DFT results

At the r2SCAN+rVV10 level, polar orthorhombic ZrO2 whose cation sites are 3.12% La and 3.12% Sc, with 1.56% of the O sites vacant to compensate (stress-free, Zr30LaScO63 SQS supercell, one configuration) shows a Bader charge of La (average) of 2.12 e, a Bader charge of Zr (average) of 2.68 e, a Bader charge of Sc (average) of 2.14 e and a Bader charge of O (average) of -1.35 e. At the r2SCAN+rVV10 level, polar Pca2₁ ZrO2 containing La on 6.25% of cation sites together with compensating O-site vacancies on 1.56% of O sites (epitaxial constraint: polar phase (001), biaxial strain +1%, orientation of lowest energy for this phase, 1 SQS, Zr30La2O63) shows a Bader charge of La (average) of 2.14 e, a Bader charge of Zr (average) of 2.68 e and a Bader charge of O (average) of -1.35 e. According to r2SCAN+rVV10, antipolar orthorhombic (Pbca) ZrO2 with La on 12.5% of the cation sites and compensating vacancies on 3.12% of the O sites (clamped to the polar phase's (001) plane at +2% biaxial strain, in its own lowest orientation, one quasi-random Zr28La4O62 cell) has a Bader charge of La (average) of 2.16 e, a Bader charge of Zr (average) of 2.67 e and a Bader charge of O (average) of -1.35 e.